First-principles data

Within DFT (r2SCAN), monoclinic Cs4RbReO6 in No. 12 is found to have an electron density-of-states effective mass of 1.1 mₑ, a 300 K effective density of conduction-band states NC of 3e+19 cm^-3, an energy difference between the first and second conduction bands of 0.32 eV, an effective hole mass of 6.2 mₑ, a hole density-of-states effective mass of 7.8 mₑ and an effective DOS Nv (T = 300 K) of 5.5e+20 cm^-3. Within DFT (r2SCAN), orthorhombic MgZnPdO4 in No. 74 is found to have an electron density-of-states effective mass of 1.7 mₑ, a 300 K effective density of conduction-band states NC of 5.7e+19 cm^-3, an energy difference between the first and second conduction bands of 0.00 eV, an effective hole mass of 2.2 mₑ, a hole density-of-states effective mass of 2.5 mₑ and an effective DOS Nv (T = 300 K) of 9.8e+19 cm^-3. rock-salt ScN in Fm-3m was studied in DFT (r2SCAN), where its electron density-of-states effective mass equals 0.74 mₑ, its 300 K effective density of conduction-band states NC equals 1.6e+19 cm^-3, its energy difference between the first and second conduction bands equals 4.65 eV, its effective hole mass equals 0.42 mₑ, its hole density-of-states effective mass equals 0.98 mₑ and its effective DOS Nv (T = 300 K) equals 2.4e+19 cm^-3. orthorhombic Na2AgAlP2 in No. 72 was studied in DFT (r2SCAN), where its electron density-of-states effective mass equals 0.20 mₑ, its 300 K effective density of conduction-band states NC equals 2.2e+18 cm^-3, its energy difference between the first and second conduction bands equals 0.39 eV, its effective hole mass equals 0.44 mₑ, its hole density-of-states effective mass equals 0.63 mₑ and its effective DOS Nv (T = 300 K) equals 1.2e+19 cm^-3. Within DFT (r2SCAN), NaLaMgTeO6 in P21/m is found to have an electron density-of-states effective mass of 0.54 mₑ, a 300 K effective density of conduction-band states NC of 9.9e+18 cm^-3, an energy difference between the first and second conduction bands of 1.27 eV, an effective hole mass of 2.5 mₑ, a hole density-of-states effective mass of 6.0 mₑ and an effective DOS Nv (T = 300 K) of 3.6e+20 cm^-3. Within DFT (r2SCAN), HfNb3(PO4)6 in R3 is found to have an electron density-of-states effective mass of 5.9 mₑ, a 300 K effective density of conduction-band states NC of 3.6e+20 cm^-3, an energy offset of the next same-spin conduction band of 0.02 eV, a separation between Ec↑ and Ec↓ of 0.15 eV, an effective hole mass of 10 mₑ and a hole density-of-states effective mass of 7.6 mₑ. orthorhombic PrFe(CN)6·4H2O in No. 63 was studied in r²SCAN+rVV10, where its electron density-of-states effective mass equals 5.6 mₑ, its 300 K effective density of conduction-band states NC equals 3.3e+20 cm^-3, its energy offset of the next same-spin conduction band equals 3.32 eV, its effective hole mass equals 7.3 mₑ, its hole density-of-states effective mass equals 5.6 mₑ and its effective DOS Nv (T = 300 K) equals 3.3e+20 cm^-3. trigonal Mg2ZnO3 in No. 164 was studied in DFT (r2SCAN), where its electron density-of-states effective mass equals 0.34 mₑ, its 300 K effective density of conduction-band states NC equals 5e+18 cm^-3, its energy difference between the first and second conduction bands equals 3.25 eV, its effective hole mass equals 2.7 mₑ, its hole density-of-states effective mass equals 4.5 mₑ and its effective DOS Nv (T = 300 K) equals 2.4e+20 cm^-3. Within r²SCAN+rVV10, trigonal RbPbScBr6 in No. 163 is found to have an electron density-of-states effective mass of 29 mₑ, a 300 K effective density of conduction-band states NC of 3.8e+21 cm^-3, an energy difference between the first and second conduction bands of 0.00 eV, an effective hole mass of 8.9 mₑ, a hole density-of-states effective mass of 15 mₑ and an effective DOS Nv (T = 300 K) of 1.4e+21 cm^-3. Within r²SCAN+rVV10, Rb2Pa2Te5 in Cmce is found to have an electron density-of-states effective mass of 1.3 mₑ, a 300 K effective density of conduction-band states NC of 3.7e+19 cm^-3, an energy offset of the next same-spin conduction band of 0.05 eV, a separation between Ec↑ and Ec↓ of 0.38 eV, an effective hole mass of 4.4 mₑ and a hole density-of-states effective mass of 2.7 mₑ. triclinic C12H11BrO4S in No. 2 was studied in r²SCAN+rVV10, where its electron density-of-states effective mass equals 3.1 mₑ, its 300 K effective density of conduction-band states NC equals 1.4e+20 cm^-3, its energy difference between the first and second conduction bands equals 0.25 eV, its effective hole mass equals 5.6 mₑ, its hole density-of-states effective mass equals 5.2 mₑ and its effective DOS Nv (T = 300 K) equals 3e+20 cm^-3. tetragonal promethium(III) fluoride (PmF3) in No. 139 was studied in DFT (r2SCAN), where its electron density-of-states effective mass equals 0.55 mₑ, its 300 K effective density of conduction-band states NC equals 1e+19 cm^-3, its energy difference between the first and second conduction bands equals 0.96 eV, its effective hole mass equals 8.2 mₑ, its hole density-of-states effective mass equals 11 mₑ and its effective DOS Nv (T = 300 K) equals 9e+20 cm^-3. Within DFT (r2SCAN), Nowotny chimney-ladder Tc4Si7 is found to have an electron density-of-states effective mass of 3.8 mₑ, a 300 K effective density of conduction-band states NC of 1.8e+20 cm^-3, an energy difference between the first and second conduction bands of 0.00 eV, an effective hole mass of 0.99 mₑ, a hole density-of-states effective mass of 1.1 mₑ and an effective DOS Nv (T = 300 K) of 2.9e+19 cm^-3. tetragonal MnFeS2 in No. 115 was studied in r²SCAN+rVV10, where its electron density-of-states effective mass equals 0.71 mₑ, its 300 K effective density of conduction-band states NC equals 1.5e+19 cm^-3, its energy offset of the next same-spin conduction band equals 0.55 eV, its separation between Ec↑ and Ec↓ equals 0.34 eV, its effective hole mass equals 4.8 mₑ and its hole density-of-states effective mass equals 9.2 mₑ. trigonal Rb2Hf(PO4)2 in No. 147 was studied in DFT (r2SCAN), where its electron density-of-states effective mass equals 0.60 mₑ, its 300 K effective density of conduction-band states NC equals 1.2e+19 cm^-3, its energy difference between the first and second conduction bands equals 0.33 eV, its effective hole mass equals 16 mₑ, its hole density-of-states effective mass equals 20 mₑ and its effective DOS Nv (T = 300 K) equals 2.2e+21 cm^-3. Within r²SCAN+U, monoclinic Cd2MnSbO6 in No. 12 is found to have an electron density-of-states effective mass of 7.0 mₑ, a 300 K effective density of conduction-band states NC of 4.7e+20 cm^-3, an energy offset of the next same-spin conduction band of 1.69 eV, an effective hole mass of 8.6 mₑ, a hole density-of-states effective mass of 15 mₑ and an effective DOS Nv (T = 300 K) of 1.5e+21 cm^-3.